orthorhombic perovskite zinc metagermanate by r2SCAN => occupation n_3d per Zn atom 9.9, normalized first moment of the occupied Zn 3d projected density of states about the VBM -4.24 eV, occupation n_4s per Ge atom 0.6, normalized first moment of the occupied Ge 4s projected density of states about the VBM -8.01 eV, occupation n_4p per Ge atom 1.0, normalized first moment of the occupied Ge 4p projected density of states about the VBM -5.12 eV
CuCoTiS4 (Imma) by r2SCAN => occupation n_3d per Cu atom 9.6, band center ε_3d − EF of occupied Cu states -2.60 eV, occupation n_3d per Co atom 7.6, band center ε_3d − EF of occupied Co states -2.16 eV, occupation n_3d per Ti atom 2.6, band center ε_3d − EF of occupied Ti states -3.56 eV
Tl3MnAl2Te6 (C2/m, No. 12) by r2SCAN+rVV10 => occupation n_6s per Tl atom 1.9, band center ε_6s − EF of occupied Tl states -5.23 eV, occupation n_6p per Tl atom 1.2, occupation n_3d per Mn atom 5.4, band center ε_3d − EF of occupied Mn states -3.41 eV, occupation n_3p per Al atom 1.9
CsTaSiS5 (P-1, No. 2) by r2SCAN+rVV10 => occupation n_5p per Cs atom 6.0, normalized first moment of the occupied Cs 5p projected density of states about the VBM -7.16 eV, occupation n_5d per Ta atom 3.5, occupation n_3p per Si atom 2.2, occupation n_3p per S atom 4.6, normalized first moment of the occupied S 3p projected density of states about the VBM -2.12 eV
CaIrPdGe2 (I-4m2) by r2SCAN => occupation n_4p per Ge atom 3.1, band center ε_4p − EF of occupied Ge states -3.94 eV
Hg2CdSe2S (Cmc2_1, No. 36) by r2SCAN+rVV10 => occupation n_5d per Hg atom 10, normalized first moment of the occupied Hg 5d projected density of states about the VBM -6.46 eV, occupation n_4d per Cd atom 10, normalized first moment of the occupied Cd 4d projected density of states about the VBM -8.13 eV, occupation n_4p per Se atom 5.0, normalized first moment of the occupied Se 4p projected density of states about the VBM -2.30 eV
YbMn4Al8 (I4/mmm) by r2SCAN => occupation n_5d per Yb atom 2.3, band center ε_5d − EF of occupied Yb states -3.05 eV, occupation n_4f per Yb atom 13.7, band center ε_4f − EF of occupied Yb states -0.34 eV, occupation n_3d per Mn atom 5.8, band center ε_3d − EF of occupied Mn states -2.36 eV
Cs2RuO2F4 (C2/m, No. 12) by r2SCAN => occupation n_2p per F atom 5.6, normalized first moment of the occupied F 2p projected density of states about the VBM -3.25 eV